Compound; Space group; System; Functional; Remark; Result
HfSiO4; No. 141; lanthanum-on-hafnium substitution (La_Hf), lowest-energy configuration for each charge state; HSEsol; not checked against measurements; "relaxation volume (charge +1, Fermi level at the valence band top) 18.5 Å³; relaxation volume (charge +1, Fermi level at the conduction band bottom) 22.1 Å³"
free-standing (101) slab of polar orthorhombic (Pca21) HfO2 with 8 cation layers; -; polar axis along c, 1 H2O adsorbed on each surface and 1 H⁺ transferred from the positive to the negative surface per 36 Å² cell; r²SCAN+rVV10; not checked against measurements; "mean cation Bader charge in cation layer 1 (counted from the polarization's positive face) 2.60 e; mean cation Bader charge in cation layer 2 (counted from the polarization's positive face) 2.65 e; mean cation Bader charge in cation layer 3 (counted from the polarization's positive face) 2.67 e; mean cation Bader charge in cation layer 4 (counted from the polarization's positive face) 2.66 e; mean cation Bader charge in cation layer 5 (counted from the polarization's positive face) 2.66 e; mean cation Bader charge in cation layer 6 (counted from the polarization's positive face) 2.66 e"
vacant Ge site near the interface between a SiO2 layer and the underlying Si0.75Ge0.25(001) held at the in-plane lattice constant of Si; -; 2.1 Å deep in Si0.75Ge0.25 from interface 1, site coordinated by 1 Ge and 3 Si; TASK; "one site in one model; a metastable level in HSE06; a lower state of another sort isn't counted; the same calculation in HSE06 missed its lab check"; transition level above valence band of Si0.75Ge0.25 (-1/-2) 0.62 eV
amorphous indium zinc oxide with an atomic In:Zn ratio of 1:3; -; "O atom (bonded to 1 In and 3 Zn; 3.33 Å from the defect) at an O vacancy holding one H (charge +1; as H on metal; the missing O was bonded to 4 Zn; nearest metals Zn at 1.7 Å, Zn at 2.0 Å, Zn at 2.4 Å, Zn at 2.6 Å and Zn at 3.4 Å)"; HSE06 on r²SCAN geometries; "such values missed their lab check; a learned potential made the glass; includes a lasting rearrangement of the glass"; quadrupole coupling C_Q of ¹⁷O 2.77 MHz
chlorinated α-Al2O3(0001), with 5.1 terminal Cl and 5.1 bridging OH per nm²; -; etch step *AlCl + *O + HF(g) + H2O(g) → *AlCl-F + *O-H + H2O(g) (HF splitting its H-F bond over AlCl and O, with H2O as the proton's relay), 1.37 nm² cell; RPBE//r²SCAN+rVV10; "not checked against measurements; a barrierless path may exist; a higher saddle may lie on the way; the saddle covers only a later part of the step"; "activation barrier (from the start of the path) 0.82 eV; transition-state energy (relative to the separated reactants) 0.18 eV; overall barrier (largest rise from any state to a later one, desorption included) 0.82 eV"
a-Si3N4 surface bearing 4.3 NH2 groups and 4.3 NH groups per nm²; -; "reaction [C2H3O2]* + Ru(cymene)(chd) → [C2H3O2]Ru(cymene)* + chd (Ru(cymene)(chd) = (1,3-cyclohexadiene)(p-cymene)ruthenium) at a full inhibitor layer of acetic acid (bound by AcOH + NH2* → C2H3O2* + NH3; 4.3 per nm²), less one molecule per cell,, 1.16 nm² surface unit cell"; rev-vdW-DF2//r²SCAN+rVV10; "not checked against measurements; its edge-sharing tetrahedra may be unusually reactive; one patch of a glass that a learned potential made; the slab has a lower form"; reaction energy (from the separated reactants to the separated products) 1.45 eV
F⁺ fragment ion production via e⁻ + IrF6 → IrF5 + F⁺ + 2e⁻ in the gas phase; -; -; ωB97M-V//ωB97X-D3(BJ); "not checked against measurements; includes a large, rough spin-orbit shift"; thermochemical threshold energy at 0 K 20.28 eV
amorphous indium gallium oxide with an atomic In:Ga ratio of 1:5; -; "O atom (bonded to 3 Ga; 3.71 Å from the defect) at an O vacancy (charge 0; the missing O was bonded to 3 Ga; nearest metals Ga at 1.5 Å, Ga at 1.6 Å, Ga at 2.2 Å, Ga at 3.5 Å and Ga at 3.9 Å)"; r2SCAN; "such values missed their lab check; a learned potential made the glass"; "quadrupole coupling C_Q of ¹⁷O 4.90 MHz; field-gradient asymmetry η 0.04"